Calculated properties

With hybrid DFT (HSE06), we obtain for a (110) slab of tetragonal Ge1 Si3 V1 W1 (space group P4mm) (film thickness 9.0 Å) a work function Φ of 4.25 eV. With DFT (PBEsol), we obtain for the (100) surface of ScPd4Au3 (space group I4/mmm) (10.2 Å film) a work function Φ of 4.85 eV. Calculations on the (101) surface of Mg2Y3 (space group P4/mmm) (10.9 Å film) with DFT (PBEsol) yield a work function Φ of 3.23 eV. Calculations on the (11-20) surface of Na2Ta2SeS3 (space group P3m1) (8.5 Å film) with DFT (r2SCAN) yield a work function Φ of 3.53 eV. With DFT (PBEsol), we obtain for a (110) film of GdCu2In (about 9 Å thick, with Hf for the outermost Gd) a work function Φ of 4.43 eV. With DFT (PBEsol), we obtain for a (11-20) slab of trigonal C2 Cr1 Mo3 N2 (space group P3m1) (film thickness 5.6 Å) a work function Φ of 4.21 eV. Calculations on the (110) surface of YAgCuIn (space group F-43m) (4.8 Å film) with DFT (PBEsol) yield a work function Φ of 3.67 eV. Calculations on a (11-20) slab of hexagonal ordered HfSb0.25As0.5P0.25 (space group P-6m2) (film thickness 9.4 Å) with vdW-DF3-opt1 yield a work function Φ of 4.23 eV. With DFT (PBEsol), we obtain for a (100) slab of tetragonal Al3 Ti2 (space group I4/mmm) (film thickness 4.2 Å) a work function Φ of 3.81 eV. With DFT (PBEsol), we obtain for a (110) slab of tetragonal Au1 Mo1 Ti2 (space group P4/mmm) (film thickness 6.8 Å) a work function Φ of 4.45 eV. Calculations on a (101) slab of tetragonal O6 Sr3 Ti2 (space group I4/mmm) (film thickness 11.5 Å) with r2SCAN+SOC yield a work function Φ of 1.71 eV. With DFT (PBEsol), we obtain for a (11-20) slab of rhombohedral Cu2 Ni1 Sr1 (space group R3m) (film thickness 10.3 Å) a work function Φ of 3.44 eV.